Computed values

r²SCAN+rVV10 run on gallium oxybromide (#29) finished: theoretical density = 4.35 g/cm3, energy relative to competing phases = 5 meV atom⁻¹, atomization energy per atom = 4.05 eV per atom